Computed values

compound, symmetry, theory, remark, top zone-centre optical mode [cm^-1]
trigonal Na₂TeF₆, P3̄1m, LDA+U, without LO-TO splitting, 516